We ran WC on InAg3 in P-3m1 (-2.4% isotropic strain within the (0001) plane) (remark: doubtful) and found that its density of states within about 0.2 eV of the Fermi level is 0.256 states/eV per atom and its mean Fermi velocity is 12.20 10⁵ m/s. When purple plague (AuAl2) in Fm-3m (-0.8% uniaxial strain along [001]) is calculated with PBE+D3(BJ), the density of states within about 0.2 eV of the Fermi level is 0.301 states/eV per atom, the mean Fermi velocity is 10.90 10⁵ m/s, the energy relative to the unstrained cell is 0.237 meV/atom and the uniaxial stress, positive in tension is -0.566 GPa. When Ge2SiC in P-6m2 is calculated with r²SCAN, the density of states within about 0.2 eV of the Fermi level is 0.178 states/eV per atom and the mean Fermi velocity is 3.492 10⁵ m/s. We ran GGA-PBEsol on Zr2GaNaO6 in P4/mmm and found that its density of states within about 0.2 eV of the Fermi level is 0.494 states/eV per atom. When CuGe2SnO5 in P3m1 (+1.5% (0001) biaxial strain, out-of-plane dimension fixed) is calculated with rev-vdW-DF2, the density of states within about 0.2 eV of the Fermi level is 0.263 states/eV per atom, the spin polarisation near the Fermi level is -35.76 %, the largest spin moment on one atom is 0.141 μB, the energy relative to the unstrained cell is 4.916 meV/atom and the mean in-plane stress, positive in tension is 3.744 GPa. When stannite-type copper manganese tin selenide (shear strain of +5.4% between the [001] and [100] directions) is calculated with GGA-PBE, the density of states within about 0.2 eV of the Fermi level is 0.201 states/eV per atom, the spin polarisation near the Fermi level is 7.01 % and the largest spin moment on one atom is 4.569 μB. We ran RPBE on bismuth in Pmma (Pmma before structural optimization) (remark: doubtful) and found that its density of states within about 0.2 eV of the Fermi level is 0.530 states/eV per atom. We ran GGA-PBEsol on Ta2NbMoP4 in P3m1 (+3% biaxial strain in the (0001) plane) and found that its density of states within about 0.2 eV of the Fermi level is 0.287 states/eV per atom, its energy relative to the unstrained cell is 23.85 meV/atom and its mean in-plane stress, positive in tension is 8.289 GPa. We ran PW91 on NbWMo in P3m1 (at 6 GPa) and found that its density of states within about 0.2 eV of the Fermi level is 0.494 states/eV per atom and its mean Fermi velocity is 7.913 10⁵ m/s. When NiIrSi2 in Pmm2 (-1% isotropic strain within the (001) plane) is calculated with GGA-PBE, the density of states within about 0.2 eV of the Fermi level is 0.281 states/eV per atom and the mean Fermi velocity is 5.454 10⁵ m/s. When Nb3Ta2C5 in R-3m (in the unit cell of Ta2Nb3N5) is calculated with LAK, the density of states within about 0.2 eV of the Fermi level is 0.335 states/eV per atom. We ran AM05 on PdSrO2 in P4/mmm (+2% isotropic strain within the (100) plane) and found that its density of states within about 0.2 eV of the Fermi level is 0.544 states/eV per atom and its mean Fermi velocity is 2.581 10⁵ m/s. When Sn2Mn3Ti3 in P-6m2 is calculated with revTPSS (remark: doubtful), the density of states within about 0.2 eV of the Fermi level is 1.115 states/eV per atom, the spin polarisation near the Fermi level is -17.34 % and the largest spin moment on one atom is 2.106 μB. We ran GGA-PBEsol on lanthanum cobaltite in Imma (FM ordering) and found that its density of states within about 0.2 eV of the Fermi level is 0.760 states/eV per atom, its spin polarisation near the Fermi level is -68.63 % and its largest spin moment on one atom is 1.072 μB. We ran GGA-PBE on CoNiSi2 in Pmn21 and found that its density of states within about 0.2 eV of the Fermi level is 0.324 states/eV per atom. When hexagonal WC in P-6m2 (on the lattice of WN) is calculated with revPBE, the density of states within about 0.2 eV of the Fermi level is 0.127 states/eV per atom.